First-principles data

Formula & Space group & Case & Method & Remark & E_bind (> 0 attractive, < 0 repulsive) [eV] \\
\hline
Cu & Fm-3m & W-O pair (W on Cu's site and interstitial O), 108-site supercell, 4.11 Å apart, sharing 1 host neighbour, O beside 6 Cu & PBEsol on rescaled r2SCAN geometries & not checked against measurements & 0.061 \\